Simulation summary

At the PBEsol ΔSCF on r2SCAN+rVV10 geometries level, a surface Zn atom (bonded to 3 O, and to C of the adsorbate; 1.6 Å below the adsorbate-free surface's top heavy atom) beside intact adsorbed GaMe3 on pristine surface of amorphous InGaZnO4 (areal coverage of 0.86 per square nanometer) (remark: its lab check passed, but had no case like this; one small patch, and a learned potential made the glass; at best metastable, as a reacted form is lower) shows a Zn 2p3/2 relative binding energy (substrate line set to zero) of 0.31 eV.